DFT results

| Formula | Symmetry | System | Theory | Largest lasting magnetic moment of any d shell in the paramagnetic regime [μB] | Highest instantaneous on-site magnetic moment of the d electrons [μB] | Quasiparticle mass enhancement |
|---|---|---|---|---|---|---|
| NbSnS4 | P2/m | on the lattice of NbPtS4 | PBEsol+DMFT | 0.251 | 1.673 | 1.159 |